- Zn6HfMg2 (space group Immm, orthorhombic): DFT-r2SCAN free-carrier plasma energy without interband screening 5.70 eV, minimum principal-axis bare plasma energy ħω_p,min 4.92 eV, lowest plasmon energy ħω_pl 13.55 eV, Q_LSP (−ε′/ε″) at 633 nm 0.59, solar absorptance αs (opaque) 29 %, daylight transmittance of a 10 nm film 19 %
- Zn2Ta (space group P63/mmc, hexagonal): DFT-r2SCAN free-carrier plasma energy without interband screening 2.71 eV, minimum principal-axis bare plasma energy ħω_p,min 2.51 eV, lowest plasmon energy ħω_pl 17.75 eV, Q_LSP (−ε′/ε″) at 633 nm 0.21, solar absorptance αs (opaque) 42 %, daylight transmittance of a 10 nm film 27 %
- Pa6C5H (space group C2/m, monoclinic): DFT-r2SCAN free-carrier plasma energy without interband screening 4.39 eV, minimum principal-axis bare plasma energy ħω_p,min 4.24 eV, lowest plasmon energy ħω_pl 16.76 eV, solar absorptance αs (opaque) 47 %, daylight transmittance of a 10 nm film 25 %, hyperbolic window width 0.00 eV
- GaAuNbTi (space group Pmmm, orthorhombic): DFT-r2SCAN free-carrier plasma energy without interband screening 3.52 eV, minimum principal-axis bare plasma energy ħω_p,min 3.26 eV, lowest plasmon energy ħω_pl 15.10 eV, Q_LSP (−ε′/ε″) at 633 nm 0.06, solar absorptance αs (opaque) 42 %, daylight transmittance of a 10 nm film 29 %
- In2Au2Ag (space group Pmmn, orthorhombic): DFT-r2SCAN free-carrier plasma energy without interband screening 7.11 eV, minimum principal-axis bare plasma energy ħω_p,min 6.21 eV, Q_LSP (−ε′/ε″) at 633 nm 1.1, solar absorptance αs (opaque) 23 %, daylight transmittance of a 10 nm film 30 %, hyperbolic window width 0.00 eV
- AuTa2C (space group P63/mmc, hexagonal): DFT-r2SCAN free-carrier plasma energy without interband screening 5.45 eV, minimum principal-axis bare plasma energy ħω_p,min 5.10 eV, lowest plasmon energy ħω_pl 18.27 eV, Q_LSP (−ε′/ε″) at 633 nm 0.00, solar absorptance αs (opaque) 44 %, daylight transmittance of a 10 nm film 27 %
- In4ZnMg4 (space group I4/mmm, tetragonal): DFT-r2SCAN free-carrier plasma energy without interband screening 7.70 eV, minimum principal-axis bare plasma energy ħω_p,min 7.50 eV, lowest plasmon energy ħω_pl 11.40 eV, Q_LSP (−ε′/ε″) at 633 nm 1.8, solar absorptance αs (opaque) 13 %, daylight transmittance of a 10 nm film 14 %
- Y8Si3AsTe3 (space group R-3m): r²SCAN+rVV10 free-carrier plasma energy without interband screening 2.19 eV, minimum principal-axis bare plasma energy ħω_p,min 1.86 eV, lowest plasmon energy ħω_pl 15.08 eV, solar absorptance αs (opaque) 62 %, daylight transmittance of a 10 nm film 43 %, hyperbolic window width 0.00 eV
- Mg2LaBa (space group Pmm2, orthorhombic): DFT-r2SCAN free-carrier plasma energy without interband screening 2.75 eV, minimum principal-axis bare plasma energy ħω_p,min 2.59 eV, lowest plasmon energy ħω_pl 9.48 eV, Q_LSP (−ε′/ε″) at 633 nm 0.42, solar absorptance αs (opaque) 41 %, daylight transmittance of a 10 nm film 36 %
- Cu9Ni3Y (space group C2/m, monoclinic): DFT-r2SCAN free-carrier plasma energy without interband screening 4.30 eV, minimum principal-axis bare plasma energy ħω_p,min 4.16 eV, Q_LSP (−ε′/ε″) at 633 nm 0.36, solar absorptance αs (opaque) 33 %, daylight transmittance of a 10 nm film 23 %, hyperbolic window width 0.00 eV
- Zn7Pt4Sr3 (space group C2/m, monoclinic): DFT-r2SCAN free-carrier plasma energy without interband screening 3.77 eV, minimum principal-axis bare plasma energy ħω_p,min 3.19 eV, lowest plasmon energy ħω_pl 11.91 eV, Q_LSP (−ε′/ε″) at 633 nm 0.75, solar absorptance αs (opaque) 34 %, daylight transmittance of a 10 nm film 32 %
- Li2Ti2Ir2GaSi (space group P-4m2): DFT-r2SCAN free-carrier plasma energy without interband screening 2.68 eV, lowest plasmon energy ħω_pl 0.78 eV, width of the transparent region above the plasmon frequency 0.00 eV, solar absorptance αs (opaque) 56 %, daylight transmittance of a 10 nm film 16 %, hyperbolic window width 0.00 eV
- Ba2LaPd4Sn3 (space group P-4m2): DFT-r2SCAN free-carrier plasma energy without interband screening 2.87 eV, minimum principal-axis bare plasma energy ħω_p,min 1.44 eV, lowest plasmon energy ħω_pl 11.60 eV, Q_LSP (−ε′/ε″) at 633 nm 0.09, solar absorptance αs (opaque) 47 %, daylight transmittance of a 10 nm film 39 %
- Zr8Si (space group I4/mmm, tetragonal): DFT-r2SCAN free-carrier plasma energy without interband screening 3.06 eV, minimum principal-axis bare plasma energy ħω_p,min 3.00 eV, lowest plasmon energy ħω_pl 16.59 eV, Q_LSP (−ε′/ε″) at 633 nm 0.32, solar absorptance αs (opaque) 36 %, daylight transmittance of a 10 nm film 22 %
- Al7Au3Er (space group R-3c, rhombohedral): DFT-r2SCAN free-carrier plasma energy without interband screening 3.61 eV, minimum principal-axis bare plasma energy ħω_p,min 2.39 eV, lowest plasmon energy ħω_pl 15.68 eV, solar absorptance αs (opaque) 43 %, daylight transmittance of a 10 nm film 14 %, hyperbolic window width 0.00 eV
- Th5NiSe4 (space group I4/m, tetragonal): r²SCAN+rVV10 free-carrier plasma energy without interband screening 2.64 eV, minimum principal-axis bare plasma energy ħω_p,min 2.26 eV, lowest plasmon energy ħω_pl 13.54 eV, Q_LSP (−ε′/ε″) at 633 nm 0.50, solar absorptance αs (opaque) 46 %, daylight transmittance of a 10 nm film 51 %
- Cu4Mo (space group I4/mmm, tetragonal): DFT-r2SCAN free-carrier plasma energy without interband screening 6.54 eV, minimum principal-axis bare plasma energy ħω_p,min 4.57 eV, lowest plasmon energy ħω_pl 12.94 eV, Q_LSP (−ε′/ε″) at 633 nm 0.52, solar absorptance αs (opaque) 30 %, daylight transmittance of a 10 nm film 23 %
- MoNiSi (space group P21/m): DFT-r2SCAN free-carrier plasma energy without interband screening 2.10 eV, minimum principal-axis bare plasma energy ħω_p,min 1.80 eV, lowest plasmon energy ħω_pl 22.32 eV, solar absorptance αs (opaque) 45 %, daylight transmittance of a 10 nm film 22 %, hyperbolic window width 0.00 eV
- Bi2Sc6Sb3Te (space group C2/m, monoclinic): r²SCAN+rVV10 free-carrier plasma energy without interband screening 3.10 eV, minimum principal-axis bare plasma energy ħω_p,min 3.00 eV, lowest plasmon energy ħω_pl 15.76 eV, solar absorptance αs (opaque) 57 %, daylight transmittance of a 10 nm film 29 %, hyperbolic window width 0.00 eV
- NaRbN4 (space group I41/amd, tetragonal): DFT-r2SCAN free-carrier plasma energy without interband screening 2.00 eV, minimum principal-axis bare plasma energy ħω_p,min 1.11 eV, lowest plasmon energy ħω_pl 2.34 eV, width of the transparent region above the plasmon frequency 5.04 eV, Q_LSP (−ε′/ε″) at 633 nm 6.2, solar absorptance αs (opaque) 41 %
- YRhGe (space group P-62m): DFT-r2SCAN free-carrier plasma energy without interband screening 4.07 eV, minimum principal-axis bare plasma energy ħω_p,min 1.31 eV, lowest plasmon energy ħω_pl 15.54 eV, solar absorptance αs (opaque) 46 %, daylight transmittance of a 10 nm film 33 %, hyperbolic window width 0.55 eV
- Au5Rb (space group P6/mmm, hexagonal): DFT-r2SCAN free-carrier plasma energy without interband screening 5.14 eV, minimum principal-axis bare plasma energy ħω_p,min 4.53 eV, solar absorptance αs (opaque) 42 %, daylight transmittance of a 10 nm film 36 %, hyperbolic window width 0.30 eV, mean imaginary part of the interband dielectric function from 800 to 2500 nm 16
- Al2GaIr2NiZr3 (space group Amm2, orthorhombic): DFT-r2SCAN free-carrier plasma energy without interband screening 3.63 eV, minimum principal-axis bare plasma energy ħω_p,min 1.71 eV, lowest plasmon energy ħω_pl 16.82 eV, solar absorptance αs (opaque) 43 %, daylight transmittance of a 10 nm film 17 %, hyperbolic window width 0.00 eV
- Sc4C2TeSe (space group P-6m2, hexagonal): DFT-r2SCAN free-carrier plasma energy without interband screening 2.66 eV, minimum principal-axis bare plasma energy ħω_p,min 0.45 eV, lowest plasmon energy ħω_pl 18.27 eV, solar absorptance αs (opaque) 62 %, daylight transmittance of a 10 nm film 32 %, hyperbolic window width 0.06 eV